First-principles data

Crystal & Space group & measured & Theory & Theoretical E_g [eV] \\
\hline
VO2 & C2/c & VO2 (monoclinic M1, P21/c): optical gap 0.6 eV (insulating phase) & r2SCAN+U & 0.72 \\
zavaritskite (BiOF) & P4/nmm & band gap 3.6 eV (matlockite (PbFCl) type) & r2SCAN & 3.77 \\
B8 La2 O15 & P2/c & - & r2SCAN & 5.19 \\
Sr3CoON2 & P4/mmm & - & r2SCAN & 0.56 \\